DFT results

tantalum silicide Ta2Si (space group I4/mcm), Cl at the Si position by LAK + defect scattering theory (remark: not checked against measurements; spin-orbit coupling would change it) → residual resistivity in the dilute limit (averaged over directions) 14.0 μΩ cm per at.%
Q³ α-cristobalite SiO2(101) surface (4.9 SiOH nm⁻²), band of the O-H stretch of OH bonded to Hf (the highest in wavenumber of 3 such; one mode per cell) at the reacting site before the step Hf-O-H* + HfCl4 → Hf-O-HfCl3* + HCl (earlier: HfCl4 binds at O-H and loses Cl as HCl, then H2O replaces the grafted group's Cl with OH, releasing HCl (three times)), 1.6 nm² cell by PBEsol (remark: such values missed their lab check in r2SCAN+rVV10) → harmonic wavenumber 3828 cm-1
gallium arsenide GaAs (space group F-43m), ordered substitutional alloy with S occupying 1/8 of the As sites, neutral Ga8As7S cell of symmetry F-43m, in tension along [111], other stresses relaxed by r2SCAN → strain energy (at 11.9% tensile strain) 88.9 meV/atom, strain energy (at 12.5% tensile strain) 97.1 meV/atom, strain energy (at 15% tensile strain) 127.9 meV/atom
a-InGaO (In:Ga = 1:2), In atom (bonded to 5 O at 2.04 to 2.24 Å), defect-free, quenched sample 1 by LAK on r²SCAN geometries (remark: such values missed their lab check, which had only other elements; a learned potential made the glass) → quadrupole coupling C_Q of ¹¹⁵In 375 MHz
gas-phase reaction Zr(NMe2)3(NEt2) → ZrH(NMe2)3 + EtN=CHMe by ωB97M-V//PBE0-D3(BJ) (remark: not checked against measurements; the saddle lies below the separated products) → activation enthalpy at 298 K (one step) 147.8 kJ/mol, Gibbs energy of activation at 298 K and 1 bar (one step) 152 kJ/mol, Gibbs energy of activation at 500 K and 1 bar (one step) 154 kJ/mol, Gibbs energy of activation at 700 K and 1 bar (one step) 156 kJ/mol
short-circuited VN(111)/Al0.67Sc0.33N(0001)/VN(111) capacitor with a wurtzite film and N-terminated electrodes, 8 cation planes thick, ordered alloy with zigzag chains of the rarer cation, rock-salt VN strained to fit the film, abrupt single-domain model, planes counted from the interface that the polarization points away from by r²SCAN+rVV10 (remark: not checked against measurements; an electrode reconstructed) → mean cation Bader charge in cation plane 1 2.23 e, mean cation Bader charge in cation plane 2 2.24 e, mean cation Bader charge in cation plane 3 2.23 e, mean cation Bader charge in cation plane 4 2.23 e, mean cation Bader charge in cation plane 5 2.23 e, mean cation Bader charge in cation plane 6 2.23 e
cobalt silicide CoSi (space group P213), freestanding 1.21-nm-diameter nanowire oriented along the [100] direction, 48 atoms per repeat, as Co24Si24 by r2SCAN (remark: magnetic here, unlike the bulk, perhaps spuriously; functionals differ widely on its moments) → density of states at the Fermi level 0.341 states/(eV atom)
3-layer stack of InSe in AbbA CaaC AbbA stacking, sites lettered from the bottom, anions in capitals, doped by two symmetric gates, carriers at 300 K, atoms held fixed by rev-vdW-DF2 with spin-orbit coupling (remark: not checked against measurements) → share of the carriers on layer 1 from the bottom with 3×10¹³ holes per cm² 0.29, share of the carriers on layer 2 from the bottom with 3×10¹³ holes per cm² 0.42, share of the carriers on layer 3 from the bottom with 3×10¹³ holes per cm² 0.29, share of the carriers on layer 1 from the bottom with 1×10¹³ holes per cm² 0.27, share of the carriers on layer 2 from the bottom with 1×10¹³ holes per cm² 0.46, share of the carriers on layer 3 from the bottom with 1×10¹³ holes per cm² 0.27
La3GaBr3 (space group Pm-3m), r2SCAN structure by r²SCAN+SOC (remark: without dispersion, so weakly bound layers or chains may lie too far apart) → ballistic conductance per area (across the (001) plane) 0.159 ×10¹⁵ S/m², ballistic conductance per area (across the (110) plane) 0.157 ×10¹⁵ S/m², ballistic conductance per area (across the (111) plane) 0.158 ×10¹⁵ S/m²
CH3CNCH3* dissociation to CH3CNCH2* + H* on the IrAl(110) surface exposing both Al and Ir by harmonic transition-state theory on r²SCAN+rVV10//rev-vdW-DF2 (remark: the same calculation in rev-vdW-DF2 missed its lab check on barriers; a stray imaginary mode, so a lower structure may lie near) → log10 of the forward rate constant in s⁻¹ (200 °C) 1.1, log10 of the forward rate constant in s⁻¹ (300 °C) 3.2, log10 of the forward rate constant in s⁻¹ (400 °C) 4.6, log10 of the backward rate constant in s⁻¹ (300 °C, per site at unit coverages) 6.3
CSi (space group P63mc), S_Si substitutional defect at a (0001) double Shockley SF (DSSF) with (6,2) stacking, 4H polytype, Zhdanov numbers counted towards the Si face, charge 0, relative to its cubic site in the bulk by r²SCAN (VASP) (remark: not checked against measurements; a lower structure may be missing) → site energy (0.9 Å from the fault's middle towards the anion face, in cubic stacking) -0.133 eV, site energy (1.6 Å from the fault's middle towards the cation face, in cubic stacking) -0.140 eV, site energy (3.5 Å from the fault's middle towards the anion face, in cubic stacking) -0.087 eV, site energy (4.1 Å from the fault's middle towards the cation face, in cubic stacking) -0.145 eV, site energy (13.5 Å from the fault's middle towards the anion face, in hexagonal stacking) 0.024 eV
ceria (CeO2), Ba at the Ce position by HSE06 → distance from the Ba atom to its nearest neighbour, O (charge +2) 2.56 Å, displacement of the Ba atom from the lattice site (charge +2) 0.07 Å, distance from the Ba atom to its nearest neighbour, O (charge 0) 2.56 Å, displacement of the Ba atom from the lattice site (charge 0) 0.12 Å, distance from the Ba atom to its nearest neighbour, O (charge -2) 2.59 Å, displacement of the Ba atom from the lattice site (charge -2) 0.00 Å
an O vacancy holding two H in amorphous In-Ga-Zn oxide (In:Ga:Zn = 1:2:1) by HSE06 (remark: a learned potential made the glass; not checked against measurements) → standard deviation over sites of the reaction energy per H of filling the vacancy from H2 gas (charge 0 when empty and 0 when filled, Fermi level at the conduction band minimum) 0.13 eV, standard deviation over sites of the reaction energy per H of filling the vacancy from H2 gas (charge +2 when empty and 0 when filled, Fermi level at the conduction band minimum) 0.27 eV
HfO2 (space group Pca21), Au on Hf's site by HSE06 → distance from the Au atom to its nearest neighbour, O (charge -2) 2.07 Å, displacement of the Au atom from the lattice site (charge -2) 0.26 Å, distance from the Au atom to its nearest neighbour, O (charge -3) 2.07 Å, displacement of the Au atom from the lattice site (charge -3) 1.02 Å
Ir (space group Fm-3m), Be solute atom at an Ir lattice site, coherent TB on (111), by r2SCAN (remark: not checked against measurements) → segregation energy (on the site nearest the fault plane, negative if bound) -0.173 eV
rock salt GaN with Sc on 41.7% of the cation sites, stress-free, one quasi-random Ga28Sc20N48 cell by HSE06 on r²SCAN+rVV10 geometries (remark: the same calculation in r2SCAN+rVV10 missed its lab check) → energy relative to the wurtzite phase 270.5 meV per formula unit
amorphous Al2O3 surface at a coverage of 7.2 F atoms per nm², surface Al atom (bonded to F and 4 O, and to F of the adsorbate; 1.7 Å below the adsorbate-free surface's top heavy atom) beside intact adsorbed HF, coverage 0.90 per nm² by r²SCAN on r²SCAN+rVV10 geometries (remark: one small patch, and a learned potential made the glass; the surface is metastable, as it has a lower form; at best metastable, as a reacted form is lower; a bond of the surface opens) → Bader charge of Al (ground state) 2.54 e, Bader charge of Al (with the core hole, counting its charge) 3.00 e
TiSi2 (space group Fddd), 0.2 at.% excess Ti, with a the shortest axis and c the longest by PBEsol + transition-state theory with r²SCAN vibrations (remark: the same calculation in r2SCAN missed its lab check on diffusion in compounds; leaves out a mechanism that could be faster; a lower path may exist) → Arrhenius activation energy at 300 °C of the net-transport (not tracer) diffusivity of whole formula units (along c) 3.41 eV, log10 of the net-transport (not tracer) diffusivity of whole formula units in cm²/s at 100 °C (along c) -47.0, log10 of the net-transport (not tracer) diffusivity of whole formula units in cm²/s at 300 °C (along c) -31.0, log10 of the net-transport (not tracer) diffusivity of whole formula units in cm²/s at 400 °C (along c) -26.6
Si(100)-(2×1):H with one H on each dimer atom, etch step (*Si)Si(OH)3 + H2O(g) + NH3(g) → *SiH + NH3(g) + Si(OH)4(g) (H2O breaking the last Si-Si back bond, with NH3 as the proton's relay; once the site has reacted with 2 H2O), 1.18 nm² cell by HSE06-D3(BJ)//r²SCAN+rVV10 (remark: not checked against measurements) → co-adsorption energy of both molecules before reaction (negative if bound) -0.99 eV, reaction energy (from the separated reactants to the separated products) -0.88 eV, reaction energy (from the separated reactants to the adsorbed products, before desorption) -1.58 eV, desorption energy of both gaseous products 0.70 eV
vapor-phase conversion of HfCl4 and SiH2I2 into HfCl3I and SiH2ClI by exchange of ligands by transition-state theory with Eckart tunneling on ωB97M-V//ωB97X-D3(BJ) (remark: not checked against measurements) → log10 of the rate constant in cm³ molecule⁻¹ s⁻¹ (100 °C, high-pressure limit) -26.4, log10 of the rate constant in cm³ molecule⁻¹ s⁻¹ (200 °C, high-pressure limit) -24.0, log10 of the rate constant in cm³ molecule⁻¹ s⁻¹ (300 °C, high-pressure limit) -22.4, log10 of the rate constant in cm³ molecule⁻¹ s⁻¹ (400 °C, high-pressure limit) -21.2
gaseous TiF3(NH2), name: amidotrifluorotitanium by ωB97M-V//ωB97X-D3(BJ) (remark: not checked against measurements) → vertical ionization energy 10.90 eV, adiabatic ionization energy 10.13 eV, vertical electron affinity 0.43 eV, adiabatic electron affinity 1.29 eV, anion vertical detachment energy 2.06 eV
amorphous In-Ga-Zn-O (In:Ga:Zn = 4:2:3), In atom (neighbours O at 2.04, 2.13, 2.14 and 2.15 Å; nearest metal Ga at 2.90 Å; 1.95 Å from the defect) at an O vacancy (charge +1; the missing O was bonded to 1 In, 1 Ga and 1 Zn; nearest metals Ga at 1.7 Å, In at 2.0 Å, Zn at 2.3 Å, In at 3.2 Å and Zn at 3.4 Å) by r2SCAN (remark: not checked against measurements; a learned potential made the glass; this method's Ga and In couplings were 30 to 70% too small in two measured radicals; the isotropic part lacks core polarization; this form is never the stable one in HSE06) → isotropic ¹¹⁵In hyperfine coupling 683 MHz, principal ¹¹⁵In hyperfine value (smallest in size) 633 MHz, principal ¹¹⁵In hyperfine value (middle in size) 636 MHz, principal ¹¹⁵In hyperfine value (largest in size) 778 MHz
Mo(cyclo[C(CHCH3)CHCHCHCHCH]) adsorbed on Mo(321) by rev-vdW-DF2 → net Bader charge on the adsorbate -0.42 e, work function change on adsorption (one adsorbate per 1.11 nm²) -0.64 eV, highest harmonic wavenumber of the adsorbate 3114 cm-1
zinc blende Ge0.5Si0.5, Gd at the Si position by DD-RSH-CAM (remark: this method missed its lab check) → highest stable charge 1 e, lowest stable charge -1 e